Calculated properties

Formula & Symmetry & Method & Result & observed \\
\hline
CsKAs & P63/mmc & r2SCAN+rVV10 & calculated density 3.67 g/cc; signed distance to the hull of all other phases (positive above) 68 meV per atom; energy of cohesion 2.06 eV per atom & - \\
In9O8 & #225 & r²SCAN & calculated density 6.51 g/cc; signed distance to the hull of all other phases (positive above) 151 meV per atom; energy of cohesion 3.90 eV per atom; DOS at EF 0.49 per eV per atom & - \\
MgAl3GeN5 & #31 & r²SCAN & calculated density 3.77 g/cc; signed distance to the hull of all other phases (positive above) 9 meV per atom; energy of cohesion 5.29 eV per atom & - \\
CaMn4O5 & #82 & r2SCAN+U & calculated density 4.04 g/cc; signed distance to the hull of all other phases (positive above) 49 meV per atom & - \\
Rb2Ba2Mg7Ga4F24 & #164 & r²SCAN & calculated density 4.34 g/cc; signed distance to the hull of all other phases (positive above) 121 meV per atom; energy of cohesion 4.60 eV per atom & - \\
NiPtS2 & #53 & r²SCAN & calculated density 7.67 g/cc & - \\
CsGaTe2 & #140 & r2SCAN+rVV10 & calculated density 5.21 g/cc; signed distance to the hull of all other phases (positive above) 34 meV per atom; energy of cohesion 3.07 eV per atom & - \\
Sc2SnTe & #194 & r2SCAN+rVV10 & calculated density 5.47 g/cc; energy of cohesion 4.65 eV per atom; DOS at EF 0.218 per eV per atom & - \\
HfNb4Mo & P4/mmm & GGA-PBEsol & calculated density 10.13 g/cc; signed distance to the hull of all other phases (positive above) 55 meV per atom; DOS at EF 1.22 per eV per atom & - \\
CrSbSe4 & #12 & r2SCAN+rVV10 & calculated density 5.65 g/cc; signed distance to the hull of all other phases (positive above) 20 meV per atom; energy of cohesion 3.35 eV per atom; DOS at EF 0.20 per eV per atom & - \\
Pd2HfS6 & #164 & r2SCAN+rVV10 & calculated density 5.48 g/cc; signed distance to the hull of all other phases (positive above) 78 meV per atom; energy of cohesion 4.54 eV per atom & - \\
Mg2SnAs2 & #164 & r2SCAN+rVV10 & calculated density 4.48 g/cc; signed distance to the hull of all other phases (positive above) 98 meV per atom; energy of cohesion 3.10 eV per atom & - \\
LiNi2Si & #225 & r²SCAN & calculated density 6.14 g/cc; signed distance to the hull of all other phases (positive above) -47 meV per atom; energy of cohesion 4.36 eV per atom; DOS at EF 0.54 per eV per atom & - \\
BeH2 & #115 & r²SCAN & calculated density 0.75 g/cc; energy of cohesion 2.82 eV per atom & BeH2 (amorphous): density = 0.65 g/cm³ (298 K) \\
Sc4SbSeBr4 & #13 & r²SCAN & calculated density 4.40 g/cc; signed distance to the hull of all other phases (positive above) 17 meV per atom; energy of cohesion 4.31 eV per atom; DOS at EF 0.38 per eV per atom & - \\
MnV5O12 & #38 & r2SCANh & calculated density 4.80 g/cc; signed distance to the hull of all other phases (positive above) 28 meV per atom & - \\
RbNaAu4 & #216 & r²SCAN & calculated density 11.27 g/cc; signed distance to the hull of all other phases (positive above) 73 meV per atom; energy of cohesion 2.85 eV per atom; DOS at EF 0.25 per eV per atom & - \\
Ca2AuO3 & #12 & r2SCAN+rVV10 & calculated density 6.52 g/cc; signed distance to the hull of all other phases (positive above) 145 meV per atom; energy of cohesion 4.95 eV per atom & - \\
B5CN4 & #82 & r²SCAN & calculated density 3.34 g/cc; energy of cohesion 6.64 eV per atom; DOS at EF 0.202 per eV per atom & - \\
InGa12AlN14 & #25 & r²SCAN & calculated density 6.02 g/cc; signed distance to the hull of all other phases (positive above) 23 meV per atom; energy of cohesion 4.49 eV per atom & - \\
KNaSi2 & #142 & r²SCAN & calculated density 1.83 g/cc; signed distance to the hull of all other phases (positive above) 40 meV per atom; energy of cohesion 2.89 eV per atom & - \\
Sc2Os3Al & #194 & DFT-LDA & calculated density 11.99 g/cc; signed distance to the hull of all other phases (positive above) 34 meV per atom; DOS at EF 0.94 per eV per atom & - \\
CdAl4As4S & #160 & r²SCAN & calculated density 3.94 g/cc; signed distance to the hull of all other phases (positive above) -11 meV per atom; energy of cohesion 3.66 eV per atom & - \\
YSnSi & Cmcm & rev-vdW-DF2 & calculated density 5.71 g/cc; signed distance to the hull of all other phases (positive above) 39 meV per atom; DOS at EF 0.43 per eV per atom & - \\
Ca2Pd2Sn & #15 & r²SCAN & calculated density 5.99 g/cc; signed distance to the hull of all other phases (positive above) -8 meV per atom; energy of cohesion 3.94 eV per atom; DOS at EF 0.63 per eV per atom & - \\
Ti10GeSi5 & #97 & r²SCAN & calculated density 4.69 g/cc; signed distance to the hull of all other phases (positive above) 41 meV per atom; energy of cohesion 5.38 eV per atom; DOS at EF 0.53 per eV per atom & - \\
Cu4MgNb2Te8 & #115 & r²SCAN & calculated density 5.38 g/cc; signed distance to the hull of all other phases (positive above) 144 meV per atom; energy of cohesion 3.55 eV per atom & - \\
(SF3)(BF4) & I23 & r2SCAN+rVV10 & calculated density 1.31 g/cc; signed distance to the hull of all other phases (positive above) 33 meV per atom; energy of cohesion 4.09 eV per atom & - \\
SiAsH & R3m & r2SCAN+rVV10 & calculated density 2.97 g/cc; signed distance to the hull of all other phases (positive above) 47 meV per atom; energy of cohesion 3.43 eV per atom & - \\
Al10As4S9 & #146 & r2SCAN+rVV10 & calculated density 2.78 g/cc; signed distance to the hull of all other phases (positive above) 36 meV per atom; energy of cohesion 4.36 eV per atom & - \\
Ti2FeNiSn2 & #115 & r²SCAN & calculated density 6.94 g/cc; signed distance to the hull of all other phases (positive above) 81 meV per atom; energy of cohesion 4.53 eV per atom; DOS at EF 0.42 per eV per atom & - \\
PF3 & #62 & r2SCAN+rVV10 & calculated density 2.25 g/cc; signed distance to the hull of all other phases (positive above) 42 meV per atom; energy of cohesion 4.03 eV per atom & - \\